According to HSE06 ΔSCF on r2SCAN geometries, a P atom occupying a S lattice site in cubic ZnS (charge +3, atom: Zn with 3 S at 2.20 to 2.61 Å and 1 P at 2.35 Å, 2.4 Å from the defect) (remark: such values missed their lab check, which had only other elements) has a Zn 2p core-level binding energy shift from the defect-free crystal of 1.56 eV. At the r²SCAN level, an O atom (bonded to 1 In and 3 Zn; 3.39 Å from the defect) at an O vacancy holding one H (charge -1; as H on metal; the missing O was bonded to 1 In and 3 Zn; nearest metals Zn at 1.9 Å, Zn at 2.0 Å, Zn at 2.1 Å, In at 2.2 Å and Zn at 3.1 Å) in amorphous ternary oxide containing indium and zinc in a mole ratio of 1 to 3 (remark: not checked against measurements; a learned potential made the glass; it may ionize in a larger cell; metals trap two of the electrons, and in HSE06 such forms are almost never as stable as charge +1; without the cell's charged background, about 0.2 eV higher per unit of positive charge; with the core hole its sign may differ) shows an O 1s binding energy shift without final-state effects, relative to the O average in the defect-free film of -0.06 eV and an initial-state O 1s core-level binding energy shift relative to the same atom in the defect-free structure of -0.21 eV. At the rev-vdW-DF2 level, the reaction SiH2I2* → SiH2I* + I* on Si-terminated PtSi(011) (axes b < a < c) precovered with 4.4 PF3 per nm² (slab cell with a surface area of 1.58 nm²) (remark: this method missed its lab check on clean surfaces' barriers; the layer has a lower arrangement that the search missed; the surface itself rearranges; the layer rearranges into a higher form than its reference, and a lower one may exist; the search may have missed a lower arrangement of the layer; any barrier to entering the layer is left out) shows a saddle-point energy with respect to the gaseous reactant of 0.13 eV. According to r2SCAN on HSE06 geometries, La on Hf's site next to Si on Hf's site in HfZrO4 (Pc) (polar orthorhombic phase, Hf and Zr in alternate (001) planes, charge 0, spin 1/2, about C1 symmetry, nucleus: La with 8 O at 2.32 to 2.91 Å, part of the defect, 4.56 Å from the atom with the most spin) (remark: a lower, rearranged state exists; the isotropic part lacks core polarization) has an A_iso(¹³⁹La) of 36.2 MHz and an axial component T of the ¹³⁹La A-tensor (A∥ = a_iso + 2T) of 9.79 MHz. According to LAK on r2SCAN geometries, an O atom (bonded to 2 Ga and 1 Zn; 3.06 Å from the defect) at an O vacancy (charge 0; the missing O was bonded to 2 Ga and 1 Zn; nearest metals Ga at 1.5 Å, Ga at 1.6 Å, Zn at 2.3 Å, Zn at 3.3 Å and Ga at 3.6 Å) in amorphous ternary oxide containing gallium and zinc in a mole ratio of 1 to 1 (remark: such values missed their lab check; a learned potential made the glass) has a NQCC C_Q for ¹⁷O of 3.99 MHz. According to harmonic transition-state theory on optB88-vdW//rev-vdW-DF2, the reaction CO* → C* + O* on Si/Ti-terminated C54-TiSi2(131) (axes a < b < c) (remark: the same calculation in rev-vdW-DF2 missed its lab check on barriers) has a log10 of the forward rate constant in s⁻¹ at 200 °C of 3.8, a log10 of the forward rate constant in s⁻¹ at 300 °C of 5.4, a log10 of the forward rate constant in s⁻¹ at 400 °C of 6.5 and a log10 of the reactive uptake coefficient per gas-surface collision at T = 300 °C of 0.0. At the RPBE//rev-vdW-DF2 level, the reaction RhCl(CO)* → RhCl* + CO* on Si-terminated MnP-type RhSi(011) (axes b < a < c) precovered with 15.2 Si per nm² (1.58 nm² cell) (remark: the surface itself rearranges; the barrier may be too high, as the path starts above the reactants' lowest state) shows an activation energy of the reverse reaction from the separately adsorbed products of 0.38 eV. At the RPBE on r2SCAN geometries level, an added Sb atom in a-Ta50C25N25 (optimized from starting points in the largest free-volume pockets, avg. over sites) (remark: the same calculation in r2SCAN missed its lab check; a learned potential made the glass; other atoms move most in some hops; single hops understate the barrier to diffusion) shows a minimum migration energy for one hop of 2.20 eV and a saddle-point energy of the lowest-barrier hop relative to bulk Sb of 4.38 eV. At the RPBE//rev-vdW-DF2 level, Ni(CO)4* + O* -> Ni(CO)3* + CO2* on Ni (111) (remark: this method puts whole depositions too far uphill) shows a Δ_rE for separately adsorbed species of -0.16 eV. At the HSE06 level, a Zn atom occupying an Al lattice site complexed with a Zn atom occupying an Al lattice site in sapphire (Al2O3) (charge -1, spin 1/2, about C1 symmetry, nucleus: Zn with 6 O at 1.92 to 2.16 Å, part of the defect, 2.08 Å from the atom with the most spin) (remark: HSE06, which gave the structure, may spread the hole too far; the isotropic part lacks core polarization) shows a ⁶⁷Zn principal hyperfine coupling constant (smallest in magnitude) of -21.3 MHz, a principal component of A(⁶⁷Zn) with the second-largest absolute value of -48.4 MHz and a ⁶⁷Zn HFC tensor eigenvalue of greatest magnitude of -56.0 MHz. At the HSE06+rVV10 on r2SCAN+rVV10 geometries level, one Bi atom on free-standing pristine monolayer 1T-SnS2 (remark: the same calculation in r2SCAN+rVV10 missed its lab check; may not be converged; a lower state that displaces an atom of the sheet isn't counted) shows a depth of the deepest binding site below the free-atom energy (positive if bound) of 0.91 eV. At the r²SCAN level, a Ge vacancy near the SiO2/strained Si0.5Ge0.5(001) interface (in-plane lattice parameter of Si) (9.0 Å deep in Si0.5Ge0.5 from interface 2, site coordinated by 2 Ge and 2 Si) (remark: one site in one model; shallow levels aren't counted; a nearby site is lower; a lower state of another sort isn't counted) shows a thermodynamically stable charge state for E_F at the Si0.5Ge0.5 valence band maximum of -1 e and a charge state with the lowest formation energy for E_F at the CBM of Si0.5Ge0.5 of -2 e.